crystal, space group, functional, formation enthalpy [eV per atom]
KPt2S3, P-3m1, r²SCAN+rVV10, -0.79
Ag2MgGeO4, I-4, HSE06, -1.39
HfMoO4, C2/m, r²SCAN, -2.83
Nb16V15O76(AsO4), Cm, r²SCAN, -2.68
ZrSiTe, P4/nmm, r²SCAN+rVV10, -0.92
Bi12TiO20, I23, r²SCAN+rVV10, -1.55
TaRu7, P-6m2, r²SCAN, -0.10
Mg2AuGa, P2_1/m, r²SCAN, -0.40
Pt7Ag, Fm-3m, r²SCAN, -0.01
Ba2OBr2, Ibam, HSE06, -2.60
L12 Mg3In, Pm-3m, r²SCAN, -0.11
ScPtAl, Pnma, r²SCANh, -1.29
NbNiOs, P63/mmc, r²SCAN, -0.30
PdH6C4O4, P2_1/m, r²SCAN+rVV10, -0.59
Hf7Zr8WO32, I-42m, r²SCAN, -3.60
DyCuPb, P6_3mc, PBEsol, -0.43